Calculated properties

TiRe3S6Te2 (P3m1, No. 156); r²SCAN+D3(BJ); V/N 19.6 Å^3/atom